Simulation summary

Measurements on CdCl2 (phase not stated) find a band gap of 6.7 eV (35 K, approximate, onset of interband transition above exciton peak, reflectance). Within HSE06+D3(BJ), trigonal CdCl$_2$ (space group P$\bar{3}$m1) is found to have a computed electronic band gap of 4.98 eV.
Within DD-r²SCANH, trigonal AlGeO$_3$ (space group P$\bar{3}$1m) (at 2.5 GPa) is found to have a computed electronic band gap of 6.68 eV.
orthorhombic InAl$_3$P$_3$As (space group Pmm2) (same cell size and shape as GaAl$_3$P$_3$As) was studied in PBEsol+D3, where its computed electronic band gap equals 1.20 eV.
Within PBEsol+DMFT, cubic Sr$_2$FeWO$_6$ (space group Fm$\bar{3}$m) is found to have a computed electronic band gap of 0.72 eV.